[r2SCAN] ordered Ba0.5Sr0.5Cu2Si (space group No. 187): small-sphere absorption in water over the 400–700 nm range = 27 μm²/μm³, small-sphere absorption in water over the 700–1350 nm range = 6.0 μm²/μm³
[r2SCAN] Ba3Ag4In4 (space group No. 12): small-sphere absorption in water over the 400–700 nm range = 32 μm²/μm³, small-sphere absorption in water over the 700–1350 nm range = 6.1 μm²/μm³
[r2SCAN] YbRhIn4 (space group Pmma): small-sphere absorption in water over the 400–700 nm range = 12 μm²/μm³, small-sphere absorption in water over the 700–1350 nm range = 3.4 μm²/μm³
[r2SCAN] LiSr2InGe2 (space group No. 62): small-sphere absorption in water over the 400–700 nm range = 10 μm²/μm³, small-sphere absorption in water over the 700–1350 nm range = 1.8 μm²/μm³
[r2SCAN] CaCu2P2 (space group I4/mmm): small-sphere absorption in water over the 400–700 nm range = 9.8 μm²/μm³, small-sphere absorption in water over the 700–1350 nm range = 3.2 μm²/μm³
[r2SCAN] SrFe4P12 skutterudite: small-sphere absorption in water over the 400–700 nm range = 3.6 μm²/μm³, small-sphere absorption in water over the 700–1350 nm range = 2.2 μm²/μm³
[r2SCAN] Pd8AgSb2 (space group Immm): small-sphere absorption in water over the 400–700 nm range = 20 μm²/μm³, small-sphere absorption in water over the 700–1350 nm range = 4.5 μm²/μm³
[r2SCAN] Ba2Zn3Si4 (space group No. 12): small-sphere absorption in water over the 400–700 nm range = 12 μm²/μm³, small-sphere absorption in water over the 700–1350 nm range = 5.1 μm²/μm³
[r2SCAN] AcURu2 (space group No. 166): small-sphere absorption in water over the 400–700 nm range = 11 μm²/μm³, small-sphere absorption in water over the 700–1350 nm range = 3.2 μm²/μm³
[r2SCAN] Mo2Be3B2 (space group No. 12): small-sphere absorption in water over the 400–700 nm range = 12 μm²/μm³, small-sphere absorption in water over the 700–1350 nm range = 4.9 μm²/μm³
[r2SCAN] Sc4AsSeS2 (space group P2/m): small-sphere absorption in water over the 400–700 nm range = 22 μm²/μm³, small-sphere absorption in water over the 700–1350 nm range = 17 μm²/μm³
[r2SCAN] Ca2PtAs2 (space group No. 12): small-sphere absorption in water over the 400–700 nm range = 14 μm²/μm³, small-sphere absorption in water over the 700–1350 nm range = 5.7 μm²/μm³